GaZnIr$_2$ [No. 123]; DFT-PBEsol; density of states within about 0.2 eV of the Fermi level 0.214 states/eV per atom; mean Fermi velocity 10.04 10⁵ m/s; shear modulus (Hill average) 107.0 GPa; Young's modulus (Hill average) 280.0 GPa; elastic constant C11 367.9 GPa; elastic constant C12 185.2 GPa
RbCd2BO3Br2 [R32]; DFT-HSE06; volume 28 Å³/atom
ZrLi$_2$Cl$_6$ [No. 148]; rev-vdW-DF2 (remark: without LO-TO splitting); top optical phonon 349 cm-1
rhombohedral Rb4LiI5 [R-3m]; r2SCAN+SOC (remark: doubtful: it includes the strain energy of another functional's geometry); energy of formation -1.7 eV/atom